Simulation summary

At the LAK + Landauer transport level, the Al-doped Σ5 (210)[001] symmetric tilt grain boundary in bcc Mo (substitutional at Mo site, 1.13 solute atoms/nm²) (remark: the same calculation in r2SCAN missed its lab check on pure metals' clean boundaries; may not be converged) shows a RA_doped − RA_clean of 0.036 fΩ m², an ASR (area-specific resistance) of 1.03 fΩ m², a 1 − T̄ (T̄ = mean electron transmission probability) of 54.5 % and an area-normalized Landauer conductance of 0.5306 ×10¹⁵ S/m².